| Compound | Space group | Case | Functional | Remark | Result |
|---|---|---|---|---|---|
| YAu2Si2 | I4/mmm | - | r2SCAN+SOC | not checked against measurements | ballistic-limit conductance per cross-sectional area, current crossing the (001) plane 0.426 ×10¹⁵ S/m²; ballistic-limit conductance per cross-sectional area, current crossing the (100) plane 0.413 ×10¹⁵ S/m²; ballistic-limit conductance per cross-sectional area, current crossing the (110) plane 0.404 ×10¹⁵ S/m²; ballistic-limit conductance per cross-sectional area, current crossing the (101) plane 0.424 ×10¹⁵ S/m²; ballistic-limit conductance per cross-sectional area, current crossing the (111) plane 0.412 ×10¹⁵ S/m²; ⟨G/A⟩ in the ballistic limit, averaged over all plane normals 0.427 ×10¹⁵ S/m² |
| LuCu2Si2 | I4/mmm | r2SCAN structure | r2SCAN | - | ballistic-limit conductance per cross-sectional area, current crossing the (001) plane 0.392 ×10¹⁵ S/m²; ballistic-limit conductance per cross-sectional area, current crossing the (100) plane 0.423 ×10¹⁵ S/m²; ballistic-limit conductance per cross-sectional area, current crossing the (110) plane 0.403 ×10¹⁵ S/m²; ballistic-limit conductance per cross-sectional area, current crossing the (101) plane 0.422 ×10¹⁵ S/m²; ballistic-limit conductance per cross-sectional area, current crossing the (111) plane 0.404 ×10¹⁵ S/m² |
| YPtIn | P-62m | r2SCAN structure | r2SCAN | - | ballistic-limit conductance per cross-sectional area, current crossing the (0001) plane 0.613 ×10¹⁵ S/m²; ballistic-limit conductance per cross-sectional area, current crossing the (10-10) plane 0.371 ×10¹⁵ S/m²; ballistic-limit conductance per cross-sectional area, current crossing the (11-20) plane 0.377 ×10¹⁵ S/m²; ballistic-limit conductance per cross-sectional area, current crossing the (10-11) plane 0.604 ×10¹⁵ S/m² |
| AgMo6Se8 Chevrel phase | - | r2SCAN-relaxed structure | LAK | - | ballistic-limit conductance per cross-sectional area, current crossing the (0001) plane 0.201 ×10¹⁵ S/m²; ballistic-limit conductance per cross-sectional area, current crossing the (10-10) plane 0.183 ×10¹⁵ S/m²; ballistic-limit conductance per cross-sectional area, current crossing the (11-20) plane 0.180 ×10¹⁵ S/m²; ballistic-limit conductance per cross-sectional area, current crossing the (10-11) plane 0.183 ×10¹⁵ S/m² |
| SrPt2Cd4 | P42/mnm | r2SCAN structure | LAK | - | ballistic-limit conductance per cross-sectional area, current crossing the (001) plane 0.530 ×10¹⁵ S/m²; ballistic-limit conductance per cross-sectional area, current crossing the (100) plane 0.425 ×10¹⁵ S/m²; ballistic-limit conductance per cross-sectional area, current crossing the (110) plane 0.454 ×10¹⁵ S/m²; ballistic-limit conductance per cross-sectional area, current crossing the (101) plane 0.548 ×10¹⁵ S/m²; ballistic-limit conductance per cross-sectional area, current crossing the (111) plane 0.545 ×10¹⁵ S/m² |
| rock-salt ScS | Fm-3m | r2SCAN structure | HSE06 | - | ballistic-limit conductance per cross-sectional area, current crossing the (001) plane 0.808 ×10¹⁵ S/m²; ballistic-limit conductance per cross-sectional area, current crossing the (110) plane 0.883 ×10¹⁵ S/m²; ballistic-limit conductance per cross-sectional area, current crossing the (111) plane 0.914 ×10¹⁵ S/m² |
| NiBi3 | #62 | r²SCAN geometry, b < a < c setting | HSE06 | without dispersion, so weakly bound layers or chains may lie too far apart | ballistic-limit conductance per cross-sectional area, current crossing the (001) plane 0.263 ×10¹⁵ S/m²; ballistic-limit conductance per cross-sectional area, current crossing the (100) plane 0.230 ×10¹⁵ S/m²; ballistic-limit conductance per cross-sectional area, current crossing the (010) plane 0.456 ×10¹⁵ S/m²; ballistic-limit conductance per cross-sectional area, current crossing the (110) plane 0.430 ×10¹⁵ S/m²; ballistic-limit conductance per cross-sectional area, current crossing the (101) plane 0.245 ×10¹⁵ S/m²; ballistic-limit conductance per cross-sectional area, current crossing the (011) plane 0.438 ×10¹⁵ S/m² |
| YTe2 | #129 | r2SCAN-relaxed structure | HSE06 | without dispersion, so weakly bound layers or chains may lie too far apart | ballistic-limit conductance per cross-sectional area, current crossing the (001) plane 0.0102 ×10¹⁵ S/m²; ballistic-limit conductance per cross-sectional area, current crossing the (100) plane 0.380 ×10¹⁵ S/m²; ballistic-limit conductance per cross-sectional area, current crossing the (110) plane 0.313 ×10¹⁵ S/m²; ballistic-limit conductance per cross-sectional area, current crossing the (101) plane 0.340 ×10¹⁵ S/m²; ballistic-limit conductance per cross-sectional area, current crossing the (111) plane 0.295 ×10¹⁵ S/m² |